HISS predicts that an arsenic-for-niobium substitution in A15 Nb3Te (doped with 8.33% arsenic) has a density of states within about 0.4 eV of the Fermi level of 0.393 states/eV per atom.
HISS predicts that the (100) ScNbSi surface (space group I4/mmm, tetragonal) (7.7 Å slab) has a theoretical band gap of 0.00 eV.
TASK gives the (100) surface of Zr2WGe2 (space group P4/mbm) (6.8 Å film) a density of states within about 0.2 eV of the Fermi level of 0.765 states/eV per atom.
HSE06 hybrid DFT predicts that V3Pd2 (space group I4/mmm, tetragonal) has a density of states within about 0.4 eV of the Fermi level of 0.600 states/eV per atom.
optB86b-vdW gives an antimony-for-tin substitution in Pb4SnS4Se (space group C2, monoclinic) (1 in every 5 substituted) (remark: doubtful: it includes the strain energy of another functional's geometry) a substitution energy of 1.24 eV.
DFT (PBEsol) predicts that the (110) ordered Hf0.6Zr0.4C surface (space group I4/mmm, tetragonal) (4.6 Å slab) has a surface energy of 2.00 J/m².
DFT (PBEsol) gives the (100) YPdAs surface (space group Pnma, orthorhombic) (3.5 Å slab) a work function of 2.47 eV.
r2SCAN meta-GGA gives a sulfur-for-phosphorus substitution in ordered Ba2AuAs0.5P0.5 (space group P2/m, monoclinic) (1 in every 4 substituted) a lattice constant a of 8.172 Å, a lattice constant b of 4.723 Å, a lattice constant c of 8.190 Å, a mean distance from the doped site to its 6 nearest neighbours of 3.234 Å and a change in volume per atom of -0.557 %.
GAM predicts that a bismuth-for-tellurium substitution in AgCu2SbTe4 (space group I-42m, tetragonal) (1 in every 20 substituted) has a substitution energy of 0.82 eV.
AM05 gives a neutral Li interstitial in Pb7SSe4Te2 (space group C2/m) (42-atom cell, from the pure elements) (remark: doubtful: it includes the strain energy of another functional's geometry) a defect formation energy of -0.50 eV.
r2SCAN-L gives BaMg2AuZn (space group I4mm, tetragonal) a density of states within about 0.4 eV of the Fermi level of 0.652 states/eV per atom.
r2SCAN+rVV10 predicts that the (110) Ag2PdO2 surface (space group C2/m, monoclinic) (8.5 Å slab) has an ionization potential of 5.51 eV.
HSE06 hybrid DFT predicts that Nb3VO10 (space group P1, triclinic) has a theoretical band gap of 3.41 eV.
r2SCAN meta-GGA predicts that a (001) film of HfZr2Rh3 (about 15 Å thick (on the ordered crystal's own axes), with Ni for the outermost Rh) has a work function of 3.50 eV.
r2SCAN meta-GGA gives In7Al28As12S2Sb21 (space group P1, triclinic) (close dopant pair) a shortest distance between the two S atoms of 5.195 Å.
r2SCAN meta-GGA gives a neutral silver vacancy in AgCuO2 (space group P6_3/mmc, hexagonal) (supercell of 32 atoms) a mean outward shift of the defect site's first shell of neighbours of 0.016 Å and a largest shift of a host atom of 0.019 Å.